DFT results

Within HSE06, interstitial O near the interface of amorphous HfO2 on amorphous InGaZn4O7 (1.0 Å into the amorphous InGaZn4O7 from interface 2, bonded to 2 O at charge +2, bonded to 2 Hf + 1 Zn at charge -2) (remark: one site in one model; its depth differs with its charge; this method missed its lab check) is found to have an isotropic 17O hyperfine parameter at the most spin-polarized atom in charge state -1 of -45.7 MHz.
interstitial O near the interface of amorphous Al2O3 on amorphous InGaZnO4 (5.0 Å into the amorphous Al2O3 from interface 2, bonded to 1 O at charge +2, bonded to 3 Al at charge -2) was studied in HSE06 (remark: one site in one model; its depth differs with its charge; this method missed its lab check), where its isotropic 17O hyperfine parameter at the most spin-polarized atom in charge state +1 equals -55.8 MHz.